Simulation summary

wurtzite GaN in P63mc, Zn on Ga's site next to Zn on Ga's site, charge -1, spin 1/2, about Cs symmetry, nucleus: Ga with 4 N at 1.93 to 1.96 Å, 4.91 Å from the atom with the most spin, mean of 2 alike by HSE06 hybrid DFT (remark: the isotropic part lacks core polarization) → ⁶⁹Ga principal hyperfine coupling constant (smallest in magnitude) -6.40 MHz, intermediate-magnitude principal value of the ⁶⁹Ga hyperfine tensor -14.3 MHz, principal value of A(⁶⁹Ga) with the greatest magnitude -15.1 MHz